{"compound": "aqueous conversion of [CeCl2(OH)(H2O)5] (dodecahedral, doublet) to [CeCl2(OH)(H2O)4] (pentagonal bipyramidal, doublet)", "system": "balancing H2O in the liquid state", "method": "PBE0-D3(BJ)/SMD//B3LYP-D4 with no outer waters", "remark": "not checked against measurements", "standard Gibbs energy change at 25 °C [kJ/mol]": -0.3}
{"compound": "aqueous conversion of [Ta(H2P2O7)(OH)3(H2O)] (distorted octahedral, singlet, ligand bound by 2 phosphoryl O, protonated at phosphoryl O ×2) to [Ta(H3P2O7)(OH)4(H2O)] (octahedral, singlet, ligand bound by 1 phosphoryl O, protonated at phosphoryl O ×3)", "system": "balanced by liquid water; ligand, in any protonation state: pyrophosphate", "method": "ωB97M-V/SMD//B3LYP-D4 with no outer waters", "remark": "not checked against measurements", "standard Gibbs energy change at 25 °C [kJ/mol]": 27.1}
{"compound": "aqueous conversion of [Ni(NO3)3(H2O)3]⁻ (octahedral, triplet, ligand bound by 3 O) to [Ni(NO3)3(H2O)]⁻ (octahedral, triplet, ligand bound by 5 O)", "system": "balanced by liquid water; ligand, in any protonation state: nitrate", "method": "ωB97M-V/SMD//B3LYP-D4 with no outer waters", "remark": "not checked against measurements", "standard Gibbs energy change at 25 °C [kJ/mol]": 8.0}
{"compound": "aqueous conversion of [Al(C4H4O4)(H2O)5]⁺ (octahedral, singlet, ligand bound by 1 carboxyl O) to [Al(C4H5O4)(OH)(H2O)4]⁺ (octahedral, singlet, ligand bound by 1 carboxyl O, protonated at carboxyl O)", "system": "balanced by liquid water; ligand, in any protonation state: succinate", "method": "r²SCAN-D4/SMD//B3LYP-D4 with no outer waters", "remark": "not checked against measurements", "standard Gibbs energy change at 25 °C [kJ/mol]": 7.3}
{"compound": "the aqueous conversion of [MoO(O2)2(H2O)2] (distorted pentagonal bipyramidal, singlet, ligand bound by 4 O) to [MoO(O2)2(H2O)] (pentagonal pyramidal, singlet, ligand bound by 4 O)", "system": "balanced by liquid water; ligand, in any protonation state: peroxide", "method": "ωB97M-V/SMD//B3LYP-D4 with no outer waters", "remark": "not checked against measurements", "standard Gibbs energy change at 25 °C [kJ/mol]": 4.9}
{"compound": "the aqueous conversion of [Ti(C4H5O4)(OH)3(H2O)] (distorted octahedral, singlet, ligand bound by 2 carboxyl O, protonated at carboxyl O) to [Ti(C4H4O4)(OH)2(H2O)] (trigonal bipyramidal, singlet, ligand bound by 2 carboxyl O)", "system": "balanced by liquid water; ligand, in any protonation state: succinate", "method": "LC-ωPBE-D3(BJ)/SMD//B3LYP-D4 with no outer waters", "remark": "not checked against measurements", "standard Gibbs energy change at 25 °C [kJ/mol]": 9.8}
{"compound": "aqueous conversion of [Fe(C6H4O2)(H2O)4]⁺ (octahedral, sextet, ligand bound by 2 phenolic O) to [Fe(C6H4O2)(H2O)3]⁺ (trigonal bipyramidal, sextet, ligand bound by 2 phenolic O)", "system": "balanced by liquid water; ligand, in any protonation state: catecholate", "method": "PBE0-D3(BJ)/SMD//B3LYP-D4 with no outer waters", "remark": "not checked against measurements; a ligand is largely a radical, so the oxidation state is only formal", "standard Gibbs energy change at 25 °C [kJ/mol]": 14.6}
{"compound": "aqueous conversion of [YF4(OH)(H2O)2]²⁻ (pentagonal bipyramidal, singlet) to [YF4(OH)(H2O)]²⁻ (octahedral, singlet)", "system": "balancing H2O in the liquid state", "method": "PBE0-D3(BJ)/SMD//B3LYP-D4 with no outer waters", "remark": "not checked against measurements", "standard Gibbs energy change at 25 °C [kJ/mol]": -16.7}
{"compound": "aqueous conversion of [Ta(C4H4O5)(OH)3(H2O)] (distorted octahedral, singlet, ligand bound by 1 alcohol O and 1 carboxyl O, protonated at carboxyl O) to [Ta(C4H4O5)(OH)3] (octahedral, singlet, ligand bound by 1 alcohol O and 2 carboxyl O, protonated at carboxyl O)", "system": "balanced by liquid water; ligand, in any protonation state: L-malate", "method": "r²SCAN-D4/SMD//B3LYP-D4 with no outer waters", "remark": "not checked against measurements", "standard Gibbs energy change at 25 °C [kJ/mol]": -0.1}
{"compound": "the aqueous conversion of [Zn(NO3)2(H2O)4] (octahedral, singlet, ligand bound by 2 O) to [Zn(NO3)2(H2O)2] (tetrahedral, singlet, ligand bound by 2 O)", "system": "balanced by liquid water; ligand, in any protonation state: nitrate", "method": "ωB97M-V/SMD//B3LYP-D4 with 12 explicit outer waters and a learned potential's vibrations", "remark": "not checked against measurements; unsure by about 10 kJ/mol", "standard Gibbs energy change at 25 °C [kJ/mol]": 31.0}
{"compound": "aqueous conversion of [NbO(O2)2(OH)]²⁻ (pentagonal pyramidal, singlet, ligand bound by 4 O) to [NbO(O2)2(OH)(H2O)]²⁻ (pentagonal bipyramidal, singlet, ligand bound by 4 O)", "system": "balanced by liquid water; ligand, in any protonation state: peroxide", "method": "ωB97M-V/SMD//B3LYP-D4 with 12 explicit outer waters and a learned potential's vibrations", "remark": "not checked against measurements; unsure by about 10 kJ/mol", "standard Gibbs energy change at 25 °C [kJ/mol]": 20.0}
{"compound": "aqueous conversion of [Nb(C6H6O7)(OH)3] (octahedral, singlet, ligand bound by 1 alcohol O and 2 carboxyl O, protonated at carboxyl O ×2) to [Nb(C6H6O7)(OH)3(H2O)] (octahedral, singlet, ligand bound by 1 alcohol O and 1 carboxyl O, protonated at carboxyl O ×2)", "system": "balanced by liquid water; ligand, in any protonation state: citrate", "method": "ωB97M-V/SMD//B3LYP-D4 with 12 explicit outer waters and a learned potential's vibrations", "remark": "not checked against measurements; unsure by about 10 kJ/mol", "standard Gibbs energy change at 25 °C [kJ/mol]": 9.0}
{"compound": "the aqueous conversion of [Co(C4H5O6)(H2O)4]⁺ (octahedral, quartet, ligand bound by 1 alcohol OH and 1 carboxyl O, protonated at alcohol O, carboxyl O and coordinated alcohol O) to [Co(C4H5O6)(H2O)3]⁺ (octahedral, quartet, ligand bound by 2 alcohol OH and 1 carboxyl O, protonated at carboxyl O and coordinated alcohol O ×2)", "system": "balanced by liquid water; ligand, in any protonation state: L-tartrate", "method": "LC-ωPBE-D3(BJ)/SMD//B3LYP-D4 with no outer waters", "remark": "not checked against measurements", "standard Gibbs energy change at 25 °C [kJ/mol]": 4.4}
{"compound": "aqueous conversion of [YCl(OH)(H2O)6]⁺ (dodecahedral, singlet) to [YCl(OH)(H2O)5]⁺ (pentagonal bipyramidal, singlet)", "system": "balancing H2O in the liquid state", "method": "ωB97M-V/SMD//B3LYP-D4 with no outer waters", "remark": "not checked against measurements", "standard Gibbs energy change at 25 °C [kJ/mol]": 4.4}
{"compound": "aqueous conversion of [Co(C2H8N2)2(H2O)2]²⁺ (octahedral, quartet, ligand bound by 4 amine N) to [Co(C2H8N2)2(H2O)]²⁺ (square pyramidal, doublet, ligand bound by 4 amine N)", "system": "balanced by liquid water; ligand, in any protonation state: ethylenediamine", "method": "r²SCAN-D4/SMD//B3LYP-D4 with no outer waters", "remark": "not checked against measurements", "standard Gibbs energy change at 25 °C [kJ/mol]": -5.1}
{"compound": "aqueous conversion of [Ge(HPO4)(OH)4]²⁻ (trigonal bipyramidal, singlet, ligand bound by 1 phosphoryl O, protonated at phosphoryl O) to [Ge(HPO4)(OH)4(H2O)]²⁻ (octahedral, singlet, ligand bound by 1 phosphoryl O, protonated at phosphoryl O)", "system": "balanced by liquid water; ligand, in any protonation state: phosphate", "method": "PBE0-D3(BJ)/SMD//B3LYP-D4 with no outer waters", "remark": "not checked against measurements", "standard Gibbs energy change at 25 °C [kJ/mol]": 28.9}
{"compound": "aqueous conversion of [Ru(OH)3(H2O)3]⁺ (octahedral, triplet) to [Ru(OH)3(H2O)3]⁺ (octahedral, singlet)", "method": "PBE0-D3(BJ)/SMD//B3LYP-D4 with no outer waters", "remark": "not checked against measurements", "standard Gibbs energy change at 25 °C [kJ/mol]": 15.7}
{"compound": "the aqueous conversion of [Ru(HO2)(OH)(H2O)4]²⁺ (octahedral, triplet, ligand bound by 1 O, protonated at O) to [Ru(HO2)(OH)(H2O)4]²⁺ (octahedral, singlet, ligand bound by 1 O, protonated at O)", "system": "ligand, in any protonation state: peroxide", "method": "ωB97M-V/SMD//B3LYP-D4 with no outer waters", "remark": "not checked against measurements", "standard Gibbs energy change at 25 °C [kJ/mol]": 3.7}
{"compound": "aqueous conversion of [Co(H3SiO4)(OH)(H2O)4] (octahedral, quartet, ligand bound by 1 O, protonated at O ×3) to [Co(H3SiO4)(OH)(H2O)3] (trigonal bipyramidal, quartet, ligand bound by 1 O, protonated at O ×3)", "system": "balanced by liquid water; ligand, in any protonation state: silicate", "method": "PBE0-D3(BJ)/SMD//B3LYP-D4 with no outer waters", "remark": "not checked against measurements", "standard Gibbs energy change at 25 °C [kJ/mol]": -1.0}
{"compound": "aqueous conversion of [Al(C6H13NO4)(OH)(H2O)4]²⁺ (octahedral, singlet, ligand bound by 1 carboxyl O, protonated at alcohol O ×2 and amine N) to [Al(C6H12NO4)(H2O)2]²⁺ (octahedral, singlet, ligand bound by 2 alcohol OH, 1 amine N and 1 carboxyl O, protonated at coordinated alcohol O ×2)", "system": "balanced by liquid water; ligand, in any protonation state: bicinate", "method": "ωB97M-V/SMD//B3LYP-D4 with 12 explicit outer waters and a learned potential's vibrations", "remark": "not checked against measurements; unsure by about 10 kJ/mol", "standard Gibbs energy change at 25 °C [kJ/mol]": 10.0}
{"compound": "aqueous conversion of [Sn(CH3N5)(OH)(H2O)2]⁺ (distorted seesaw, singlet, ligand bound by 1 ring N, protonated at ring N) to [Sn(CH3N5)(OH)(H2O)]⁺ (trigonal pyramidal, singlet, ligand bound by 1 ring N, protonated at ring N)", "system": "balanced by liquid water; ligand, in any protonation state: 5-aminotetrazolate", "method": "PBE0-D3(BJ)/SMD//B3LYP-D4 with no outer waters", "remark": "not checked against measurements", "standard Gibbs energy change at 25 °C [kJ/mol]": -2.9}
{"compound": "the aqueous conversion of [Hf(HO2)2(O2)(OH)2]²⁻ (distorted pentagonal bipyramidal, singlet, ligand bound by 4 O and 1 OH, protonated at O and coordinated O) to [Hf(HO2)3(OH)3]²⁻ (pentagonal bipyramidal, singlet, ligand bound by 3 O and 1 OH, protonated at O ×2 and coordinated O)", "system": "balanced by liquid water; ligand, in any protonation state: peroxide", "method": "r²SCAN-D4/SMD//B3LYP-D4 with no outer waters", "remark": "not checked against measurements", "standard Gibbs energy change at 25 °C [kJ/mol]": 15.6}
{"compound": "the aqueous conversion of [InF(H2O)5]²⁺ (octahedral, singlet) to [InF(H2O)6]²⁺ (pentagonal bipyramidal, singlet)", "system": "balanced by liquid water", "method": "r²SCAN-D4/SMD//B3LYP-D4 with no outer waters", "remark": "not checked against measurements", "standard Gibbs energy change at 25 °C [kJ/mol]": 16.4}
{"compound": "aqueous conversion of [Co(C4H4O6)(H2O)3] (octahedral, quartet, ligand bound by 1 alcohol OH and 2 carboxyl O, protonated at alcohol O and coordinated alcohol O) to [Co(C4H4O6)(H2O)4] (octahedral, quartet, ligand bound by 2 carboxyl O, protonated at alcohol O ×2)", "system": "balanced by liquid water; ligand, in any protonation state: L-tartrate", "method": "LC-ωPBE-D3(BJ)/SMD//B3LYP-D4 with no outer waters", "remark": "not checked against measurements", "standard Gibbs energy change at 25 °C [kJ/mol]": 15.5}